Computed values

Sr2OTe (P4/nmm), at 8 GPa; PBEsol; strong-absorption onset (α = 10 μm⁻¹) 2.885 eV; reflectivity at 589 nm 22.20 %; real part of the complex refractive index at 589 nm 2.776; absorption index k at 589 nm 0.119; real part of the complex refractive index at 193 nm 2.000; absorption index k at 193 nm 1.915
cinnabar CdTe (P3121), +3.6% shear strain between [11-20] and [0001]; SCAN+rVV10; strong-absorption onset (α = 10 μm⁻¹) 2.285 eV; reflectivity at 589 nm 36.23 %; real part of the complex refractive index at 589 nm 4.004; absorption index k at 589 nm 0.278; real part of the complex refractive index at 193 nm 1.149; absorption index k at 193 nm 2.084; vs experimental value: unstrained CdTe (zincblende, F-43m): refractive index 2.84 (single crystal, at 1000 nm)
BeCu2GeS4 (I-4), (001) plane strained biaxially by -1%; HSE06; strong-absorption onset (α = 10 μm⁻¹) 3.140 eV; reflectivity at 589 nm 20.57 %; real part of the complex refractive index at 589 nm 2.660; absorption index k at 589 nm 0.000; real part of the complex refractive index at 193 nm 2.954; absorption index k at 193 nm 1.313
Tl2RbAsF6 (Fm-3m); HSEsol; strong-absorption onset (α = 10 μm⁻¹) 6.284 eV; reflectivity at 589 nm 7.316 %; real part of the complex refractive index at 589 nm 1.742; absorption index k at 589 nm 0.000; real part of the complex refractive index at 193 nm 2.605; absorption index k at 193 nm 0.252